First-principles data

We ran LAK on r²SCAN geometries on an O atom (bonded to 1 In and 2 Zn; 3.52 Å from the defect) at interstitial H (charge -1; as a hydroxyl; nearest metals Zn at 2.4 Å, Zn at 2.5 Å, Zn at 2.7 Å, In at 3.2 Å and Ga at 3.3 Å) in a-InGaZnO4 (low density, 5.53 g/cc) (remark: such values missed their lab check; a learned potential made the glass; it may ionize in a larger cell; metals trap two of the electrons, and in HSE06 such forms are almost never as stable as charge +1; includes a lasting rearrangement of the glass) and found that its ¹⁷O QCC (C_Q) is 5.17 MHz.